Simulation summary

Compound  System  Functional  Remark  Result
H-terminated Si(111) (one H per surface Si atom)  etch step (*Si)3Si(OH) + H2O(g) → (*Si)2Si(OH)2 + *SiH (H2O breaking the Si-Si back bond), 1.15 nm² cell  rev-vdW-DF2//r2SCAN+rVV10  not checked against measurements  reactant adsorption energy (negative if bound) -0.44 eV; relative energy of the product (separated reactants = 0) -0.10 eV
α-cristobalite SiO2(101) with 4.9 single silanols per nm²  etch step (*O)3Ge(OH) + HCl(g) → (*O)3GeCl + H2O(g) (HCl replacing OH; Ge in place of the reacting Si atom), 1.63 nm² cell  HSE06-D3(BJ)//r2SCAN+rVV10  not checked against measurements  reactant adsorption energy (negative if bound) -0.40 eV; reaction energy from separated reactants to separated products -0.19 eV; reaction energy ΔE at the most favourable site found (isolated reactants to isolated products) -0.28 eV; reaction energy ΔE_r (free reactants to adsorbed products, desorption excluded) -0.54 eV; E_des of the gaseous product 0.36 eV
hydrogen-passivated Ge(100)-2×1 surface with one hydrogen atom on each dimer atom  etch step (*Ge)2(*GeH)GeF + HCl(g) → (*Ge)(*GeH)GeClF + *GeH (HCl breaking the Ge-Ge back bond), 1.28 nm² cell  rev-vdW-DF2//r2SCAN+rVV10  not checked against measurements  reactant adsorption energy (negative if bound) -0.40 eV; relative energy of the product (separated reactants = 0) -0.11 eV
fluorinated anatase TiO2(101), with 5.2 terminal F and 5.2 bridging F per nm²  etch step *TiF2 + HCl(g) → *TiF2-Cl + H (on 1 F) (HCl splitting its H-Cl bond), 1.16 nm² cell  rev-vdW-DF2//r2SCAN+rVV10  not checked against measurements  reactant adsorption energy (negative if bound) -0.18 eV; energy of the same dissociation (from the separated reactants to its lowest product found, which may be bonded otherwise than in the equation) 0.83 eV
β-Si3N4 (0001) surface with NH2 and NH densities of 6.0 and 6.0 nm⁻², respectively  reaction N-H* + SiMe3(OMe) → N-SiMe3* + MeOH (first ligand exchange), 1.50 nm² cell  ωB97M-V//r2SCAN+rVV10 with a CCSD(T) cluster correction  not checked against measurements  adsorption energy before reaction (negative if bound) -0.52 eV; reaction energy from separated reactants to separated products 0.14 eV; E(adsorbed products) − E(separated reactants), before desorption -0.12 eV; energy required to desorb the gaseous product 0.25 eV
(001)-oriented silicon with a chemisorbed hydrogen adlayer (2×1 reconstruction)  reaction GeH3SiH3(g) + H* → SiH3* + GeH4(g) (exchange with a surface group; the two bonds swap partners) at a surface Ge atom next to Ge, 2.36 nm² cell  HSE06-D3(BJ)//r2SCAN+rVV10 with a ωB97M-V cluster correction  not checked against measurements  reactant adsorption energy (negative if bound) -0.49 eV; reaction energy from separated reactants to separated products -0.35 eV; energy of reaction with all products still adsorbed, relative to the isolated reactants -0.58 eV; ΔE_des (gaseous product) 0.23 eV
amorphous HfO2 with 6.7 F/nm²  ligand transfer F* + Ga(NMe2)3 → NMe2* + GaF(NMe2)2, which hands NMe2 to a top Hf atom (originally bonded to 5 F and 1 O), 1.19 nm² cell  HSE06-D3(BJ)//r2SCAN+rVV10  not checked against measurements; one patch of a glass that a learned potential made; the surface is metastable, as it has a lower form  adsorption energy before reaction (negative if bound) -2.43 eV; energy of the adsorbed products relative to the separated reactants, before desorption -1.09 eV; energy of the separated products relative to the separated reactants, in the most stable surface configuration found -0.03 eV
4H-SiC(0001) with bilayer-height steps and H termination away from the reaction site  reaction SiH4(g) → SiH3* + H* (dissociative adsorption; SiH3 goes to the C atom and H to the Si atom) at an atom of a step's edge and a top atom bonded to it (bare C and bare Si), 2.62 nm² cell  RPBE//r2SCAN+rVV10  not checked against measurements  adsorption energy before reaction (negative if bound) 0.01 eV; product energy referenced to the separated reactants -1.79 eV
hydroxylated wurtzite ZnO(0001), with 5.6 bridging OH per nm²  reaction O-H* + GaEt3 → O-GaEt2* + C2H6 (first ligand exchange), 1.08 nm² cell  rev-vdW-DF2//r2SCAN+rVV10  not checked against measurements; the polar slab has an unscreened field  adsorption energy before reaction (negative if bound) -1.41 eV; reaction energy from separated reactants to separated products -2.06 eV; reaction energy ΔE, separated reactants → separated products, at the most favorable site found -2.16 eV; E(adsorbed products) − E(separated reactants), before desorption -2.25 eV; energy required to desorb the gaseous product 0.19 eV
clean (110) face of GaAs  reaction Mg(C5H5)2(g) → MgC5H5* + C5H5* (dissociative adsorption; MgC5H5 goes to the As atom and C5H5 to the Ga atom) at two bonded surface atoms (bare Ga and bare As), 1.35 nm² cell  ωB97M-V//r2SCAN+rVV10  not checked against measurements  adsorption energy before reaction (negative if bound) -0.88 eV; product energy referenced to the separated reactants -0.77 eV
pristine Si–Co–Si-terminated (111) surface of CoSi2  etch step SF6(g) → 3 F (each on 1 Si) + SF3 (near the surface, with no covalent bond to it), where the SF3 is held as a cation (SF6 breaking its S-F bond), 1.10 nm² cell  RPBE//r2SCAN+rVV10  not checked against measurements  adsorption energy before reaction (negative if bound) 0.08 eV; energy of reaction, separated reactants to product -3.38 eV
InP(100)-(2×2), ending in P dimers with one H each  etch step *PH + HI(g) → I (on 1 P) + *PH-H (HI splitting its H-I bond), 1.39 nm² cell  r2SCAN+rVV10  not checked against measurements  adsorption energy before reaction (negative if bound) -0.35 eV; energy of reaction, separated reactants to product 0.54 eV
clean (111) surface of aluminum  etch step HBr(g) → Br (on 1 Al) + H (on 3 Al) (HBr breaking its H-Br bond), 1.10 nm² cell  rev-vdW-DF2//r2SCAN+rVV10  not checked against measurements  adsorption energy before reaction (negative if bound) -0.23 eV; energy of reaction, separated reactants to product -1.22 eV
bare (0001) face of alpha-phase Al2O3  etch step *AlF + HF(g) → *AlF-F + H (on 1 O) (HF splitting its H-F bond; once the site has reacted with 1 HF), 1.37 nm² cell  rev-vdW-DF2//r2SCAN+rVV10  not checked against measurements  adsorption energy before reaction (negative if bound) -0.67 eV; energy of reaction, separated reactants to product -0.28 eV; reaction energy of the same dissociation from separated reactants to the lowest-energy product found (bonding may differ from the equation) -0.69 eV
MgCl2(10-14) slab  ligand transfer Cl* + Hacac → acac* + HCl, which hands acac to a top Mg atom (originally bonded to 5 Cl), 1.56 nm² cell  HSE06-D3(BJ)//r2SCAN+rVV10  not checked against measurements  adsorption energy before reaction (negative if bound) -1.24 eV; reaction energy from the separated reactants to the separated products -0.08 eV; energy of the adsorbed products relative to the separated reactants, before desorption 0.25 eV
NiCl2(10-14)  ligand transfer Cl* + Si(CH3)3(NMe2) → NMe2* + SiCl(CH3)3, which hands NMe2 to a top Ni atom (originally bonded to 5 Cl), 1.44 nm² cell  HSE06-D3(BJ)//r2SCAN+rVV10  not checked against measurements  adsorption energy before reaction (negative if bound) -1.12 eV; reaction energy from the separated reactants to the separated products 0.01 eV
adsorbate-free Ir(111)  reaction N2H4 → NH2* + NH2* (dissociative adsorption), 1.02 nm² cell  RPBE//r2SCAN+rVV10  not checked against measurements  adsorption energy before reaction (negative if bound) -0.62 eV; product energy referenced to the separated reactants -0.81 eV; energy change from the separated reactants to the product, at the best site located -1.41 eV
clean (110) facet of rutile-structured SnO2  ligand transfer O* + SO2Cl2 → O-SO2Cl* + Cl*, which hands Cl to a top Sn atom (originally bonded to 5 O), 1.29 nm² cell  r2SCAN+rVV10  not checked against measurements; sensitive to the slab's thickness  adsorption energy before reaction (negative if bound) -1.24 eV; energy of reaction, separated reactants to product -2.49 eV; product energy relative to the isolated reactants, at the most favourable site found -3.05 eV
InF3(01-12) slab  ligand transfer F* + Hhfac → hfac* + HF, which hands hfac to a top In atom (originally bonded to 6 F), 1.17 nm² cell  rev-vdW-DF2//r2SCAN+rVV10  not checked against measurements  adsorption energy before reaction (negative if bound) -0.72 eV; energy of the adsorbed products relative to the separated reactants, before desorption -0.47 eV; energy of the separated products relative to the separated reactants, in the most stable surface configuration found -0.19 eV
clean m-WO3(001)  etch step CH3Cl(g) → CH3 (on 1 O) + Cl (on 1 W) (CH3Cl breaking its C-Cl bond), 1.08 nm² cell  ωB97M-V//r2SCAN+rVV10  not checked against measurements  adsorption energy before reaction (negative if bound) -0.70 eV; energy of reaction, separated reactants to product -0.20 eV
bare silicon (001) wafer surface, 2×1 reconstructed  reaction SiH4(g) → SiH3* + H* (dissociative adsorption; SiH3 goes to the As atom and H to the Si atom) at the two atoms of one dimer (bare Si and bare As), 2.36 nm² cell  rev-vdW-DF2//r2SCAN+rVV10  not checked against measurements  adsorption energy before reaction (negative if bound) -0.10 eV; product energy referenced to the separated reactants -1.17 eV
clean Si(001)-2×1 having a lone gallium atom in the subsurface position just under the site  reaction AsH3(g) → AsH2* + H* (dissociative adsorption) at the two atoms of one dimer (bare Si and bare Si), 2.36 nm² cell  rev-vdW-DF2//r2SCAN+rVV10  not checked against measurements; the adsorbed state is at another site  adsorption energy before reaction (negative if bound) -0.84 eV
bare GaN(10-10)  etch step *GaCl + HCl(g) → *GaCl-Cl + H (on 1 N) (HCl splitting its H-Cl bond; once the site has reacted with 1 HCl), 0.99 nm² cell  rev-vdW-DF2//r2SCAN+rVV10  not checked against measurements  reactant adsorption energy (negative if bound) -0.72 eV
clean silicon (001) 2×1 surface with one tin atom in the nearest like top-layer site not bonded to the site  reaction GeH4(g) → GeH3* + H* (dissociative adsorption) at the two atoms of one dimer (bare Si and bare Si), 2.36 nm² cell  HSE06-D3(BJ)//r2SCAN+rVV10  not checked against measurements  adsorption energy before reaction (negative if bound) -0.51 eV; product energy referenced to the separated reactants -2.41 eV
clean β-Ga2O3(010)  ligand transfer O* + MoF6 → O-MoF5* + F*, which hands F to a top Ga atom (originally bonded to 3 O), 1.37 nm² cell  HSE06-D3(BJ)//r2SCAN+rVV10  not checked against measurements; a surface atom is also pulled from its site; the surface is metastable, as it has a lower form  adsorption energy before reaction (negative if bound) -2.97 eV